Compound; Symmetry; System; Method; net magnetic moment μ [μB per atom]
Fe2Y4In3; P2/m; -; MS-B86bl; 0.34
MnCrFe2; Fm-3m; -; SOGGA11; 1.22
VNbTi2O8; P2/m; -; r2SCAN-L; 0.17
MnY2S4; Fd-3m; +3% uniaxial strain along [001], other dimensions held; rSCAN; 0.71